First-principles data

With DFT (PBEsol), we obtain for C_i at the ⟨100⟩ edge dislocation in tungsten (W) [Im-3m, #229] (b = ⟨100⟩, line direction ⟨011⟩, slip plane (011), defect spacing of 8.9 Å along the line) (remark: the same calculation in r2SCAN missed its lab check) a defect–dislocation binding energy, positive for attraction of 3.02 eV.